Cs2Ca2PAs (P4mm) | MACE-MPA-0 (machine-learned potential) | elastic modulus C44: 7.70 GPa | Voigt-Reuss-Hill Poisson ratio ν_VRH: 0.293 | polycrystalline longitudinal sound velocity: 3.312 km/s | polycrystalline shear wave velocity: 1.792 km/s | θ_D from elastic constants: 181.8 K
nickel iron gallium nitride Ni2FeGaN (P4/mmm) | PET-OMat-S (machine-learned potential) | elastic modulus C44: 58.04 GPa | Voigt-Reuss-Hill Poisson ratio ν_VRH: 0.340 | polycrystalline longitudinal sound velocity: 6.129 km/s | polycrystalline shear wave velocity: 3.021 km/s | θ_D from elastic constants: 456.3 K
Hf2Ir2Co2SnAl (P-4m2) | PET-OMat-S (machine-learned potential) | elastic modulus C44: 94.62 GPa | Voigt-Reuss-Hill Poisson ratio ν_VRH: 0.310 | polycrystalline longitudinal sound velocity: 4.632 km/s | polycrystalline shear wave velocity: 2.428 km/s | θ_D from elastic constants: 322.2 K
In2Ga2PSb3 (P-4m2), cell parameters taken from In2Al2PSb3 | DFT-PBEsol | elastic modulus C44: 34.60 GPa | Voigt-Reuss-Hill Poisson ratio ν_VRH: 0.267 | polycrystalline longitudinal sound velocity: 3.988 km/s | polycrystalline shear wave velocity: 2.249 km/s | θ_D from elastic constants: 241.0 K
Co-Pt-Al compound CoPt2Al5 (I4/mmm) | EAM (force field) | elastic modulus C44: 62.74 GPa | Voigt-Reuss-Hill Poisson ratio ν_VRH: 0.343 | polycrystalline longitudinal sound velocity: 5.128 km/s | polycrystalline shear wave velocity: 2.507 km/s | θ_D from elastic constants: 339.9 K
famatinite-type In3GaAs4 (I-42m) | PET-OMat-S+D3(BJ) (machine-learned potential) | elastic modulus C44: 35.01 GPa | Voigt-Reuss-Hill Poisson ratio ν_VRH: 0.296 | H_V (empirical estimate): 3.942 GPa | polycrystalline longitudinal sound velocity: 4.056 km/s | polycrystalline shear wave velocity: 2.185 km/s | θ_D from elastic constants: 241.8 K
RbLiZnTe2 (I-4m2) | PET-OMAD-S (machine-learned potential) | elastic modulus C44: 10.55 GPa | Voigt-Reuss-Hill Poisson ratio ν_VRH: 0.260 | polycrystalline longitudinal sound velocity: 2.924 km/s | polycrystalline shear wave velocity: 1.664 km/s | θ_D from elastic constants: 180.0 K
Cu2Ge (Fm-3m) | DFT-r2SCAN | elastic modulus C44: 36.07 GPa | Voigt-Reuss-Hill Poisson ratio ν_VRH: 0.399 | polycrystalline longitudinal sound velocity: 4.415 km/s | polycrystalline shear wave velocity: 1.811 km/s | θ_D from elastic constants: 248.4 K
magnesium copper bismuth antimonide Mg2Cu2BiSb (P-4m2) | SevenNet-0 (machine-learned potential) | elastic modulus C44: 22.41 GPa | Voigt-Reuss-Hill Poisson ratio ν_VRH: 0.362 | polycrystalline longitudinal sound velocity: 3.727 km/s | polycrystalline shear wave velocity: 1.735 km/s | θ_D from elastic constants: 209.9 K
tungsten zirconium carbide W2Zr3C5 (R-3m) | PET-OMat-S (machine-learned potential) | elastic modulus C44: 192.8 GPa | Voigt-Reuss-Hill Poisson ratio ν_VRH: 0.243 | polycrystalline longitudinal sound velocity: 7.010 km/s | polycrystalline shear wave velocity: 4.086 km/s | θ_D from elastic constants: 590.7 K
TaRh2Al (P4/mmm) | PET-MAD-S 1.6 (machine-learned potential) | elastic modulus C44: 94.10 GPa | Voigt-Reuss-Hill Poisson ratio ν_VRH: 0.306 | polycrystalline longitudinal sound velocity: 5.238 km/s | polycrystalline shear wave velocity: 2.771 km/s | θ_D from elastic constants: 378.1 K
BaCa3Ni6Cu2 (R3m) | MACE-MPA-0 (machine-learned potential) | elastic modulus C44: 28.12 GPa | Voigt-Reuss-Hill Poisson ratio ν_VRH: 0.309 | polycrystalline longitudinal sound velocity: 4.368 km/s | polycrystalline shear wave velocity: 2.297 km/s | θ_D from elastic constants: 298.6 K